First-principles data

Q: What does r2SCAN give for an In atom (neighbours O at 2.06, 2.07, 2.11 and 2.38 Å; H at 1.99 Å; nearest metal Zn at 3.21 Å; 1.99 Å from the defect) at interstitial H (charge -1; as H on metal; nearest metals In at 2.0 Å, In at 2.0 Å, Zn at 2.4 Å, Zn at 2.9 Å and In at 3.1 Å) in a-InGaZnO$_4$ (low density, 5.53 g/cc) (remark: such values missed their lab check, which had only other elements; a learned potential made the glass; usually not the lowest form at this charge)?
A: The ¹¹⁵In nuclear quadrupole coupling constant (C_Q) is -257 MHz and the EFG asymmetry parameter η is 0.73.